Simulation summary

| formula | system | theory | remark | ⁸⁷Sr quadrupole coupling e²Qq/h [MHz] | ∫(ρ↑ − ρ↓) dV over the atom's Voronoi cell [electrons] |
|---|---|---|---|---|---|
| antiferrodistortive SrTiO3 | Ti-site vacancy, charge -3, spin 1/2, about C1 symmetry, nucleus: Sr with 12 O at 2.44 to 2.97 Å, 2.44 Å from the atom with the most spin, mean of 2 alike | PBEsol on HSE06 geometries | this charge is never the stable one; some of the distortion may be the host's own | -32.9 | -0.003 |